{"formula": "the gas-phase dissociative electron attachment e⁻ + AlH3(OMe2) → AlH2(OMe2) + H⁻", "xc": "B2GP-PLYP-D3(BJ)//ωB97X-D3(BJ)", "remark": "not checked against measurements", "thermochemical threshold at 0 K [eV]": 3.16}
{"formula": "gas-phase dissociative electron attachment e⁻ + Y(OMe)3 → Y(OMe)2⁻ + OCH3", "xc": "PBE0-D3(BJ)//ωB97X-D3(BJ)", "remark": "not checked against measurements", "thermochemical threshold at 0 K [eV]": 3.77}
{"formula": "gas-phase DEA channel ZrCl₂(OH) + e⁻ → ZrCl₂⁻ + OH", "xc": "B2GP-PLYP-D3(BJ)//ωB97X-D3(BJ)", "remark": "not checked against measurements", "thermochemical threshold at 0 K [eV]": 4.25}
{"formula": "gas-phase dissociative electron attachment e⁻ + SeEtCl → SeEt + Cl⁻", "xc": "PBE0-D3(BJ)//ωB97X-D3(BJ)", "remark": "not checked against measurements", "thermochemical threshold at 0 K [eV]": -0.80}
{"formula": "gas-phase dissociative ionization e⁻ + AlH(NMe2)2 → AlH(NMe2)⁺ + NMe2 + 2 e⁻", "xc": "PBE0-D3(BJ)//ωB97X-D3(BJ)", "remark": "not checked against measurements", "thermochemical threshold at 0 K [eV]": 10.45}
{"formula": "gas-phase dissociative electron attachment e⁻ + Ru(EtCp)(CO)2 → Ru(EtCp)(CO)⁻ + CO", "xc": "PBE0-D3(BJ)//ωB97X-D3(BJ)", "remark": "not checked against measurements", "thermochemical threshold at 0 K [eV]": 1.26}
{"formula": "the gas-phase dissociative electron attachment e⁻ + WCpH2 → WH2 + Cp⁻", "xc": "ωB97M-V//ωB97X-D3(BJ)", "remark": "not checked against measurements; a ground state's spin is unsure", "thermochemical threshold at 0 K [eV]": 2.55}
{"formula": "gas-phase dissociative ionization e⁻ + ReO3(OMe) → ReO2(OMe)⁺ + O + 2 e⁻", "xc": "r²SCAN-D4//ωB97X-D3(BJ)", "remark": "not checked against measurements", "thermochemical threshold at 0 K [eV]": 15.11}
{"formula": "gas-phase electron-impact dissociative ionization e + MoCl(CO) → Mo(CO)⁺ + Cl + 2e", "xc": "B2GP-PLYP-D3(BJ)//ωB97X-D3(BJ)", "remark": "not checked against measurements", "thermochemical threshold at 0 K [eV]": 11.10}
{"formula": "gas-phase dissociative electron attachment e⁻ + SiEt(NMe2)2 → Si(NMe2)2 + C2H5⁻", "xc": "B2GP-PLYP-D3(BJ)//ωB97X-D3(BJ)", "remark": "not checked against measurements", "thermochemical threshold at 0 K [eV]": 1.90}
{"formula": "the gas-phase dissociative ionization e⁻ + AlBr3(CO) → AlBr3 + CO⁺ + 2 e⁻", "xc": "PBE0-D3(BJ)//ωB97X-D3(BJ)", "remark": "not checked against measurements", "thermochemical threshold at 0 K [eV]": 14.52}
{"formula": "gas-phase dissociative electron attachment e⁻ + Cu(acac)2 → Cu(acac) + acac⁻", "case": "acac: acetylacetonato", "xc": "B2GP-PLYP-D3(BJ)//ωB97X-D3(BJ)", "remark": "not checked against measurements", "thermochemical threshold at 0 K [eV]": -0.18}